Simulation summary

crystal	symmetry	method	a-axis lattice constant [Å]	lattice constant c [Å]
hexagonal ordered V₂Ge₀.₅Si₀.₅N	P6̄m2	r2SCAN	2.954	11.97